monoclinic ScZr5N4 [C2/m, No. 12] by r2SCAN => elongation of the Wulff shape 1.01, flatness of the Wulff construction 1.03, Wulff area fraction of the main facet family 59 %, average surface energy of the equilibrium crystal shape 1.59 J m⁻², formation energy ΔEf for a 5 nm crystallite -1.396 eV per atom, ECS sphericity 0.83
monoclinic barium superoxide (Ba(O2)2) [C2/c, No. 15] by r2SCAN (remark: with most of the surface rearranged) => elongation of the Wulff shape 1.155, flatness of the Wulff construction 1.07, Wulff area fraction of the main facet family 34 %, average surface energy of the equilibrium crystal shape 0.26 J m⁻², formation energy ΔEf for a 5 nm crystallite -1.176 eV per atom, ECS sphericity 0.93
orthorhombic BiCuSe [Pnma, No. 62] by r²SCAN+rVV10 (remark: with most of the surface rearranged) => elongation of the Wulff shape 1.15, flatness of the Wulff construction 1, Wulff area fraction of the main facet family 23 %, average surface energy of the equilibrium crystal shape 0.46 J m⁻², formation energy ΔEf for a 5 nm crystallite -0.017 eV per atom, ECS sphericity 0.96
orthorhombic Ti4MoCo [Cmmm, No. 65] by r2SCAN => elongation of the Wulff shape 1.02, flatness of the Wulff construction 1.15, average surface energy of the equilibrium crystal shape 2.074 J m⁻², formation energy ΔEf for a 5 nm crystallite 0.136 eV per atom, ECS sphericity 0.95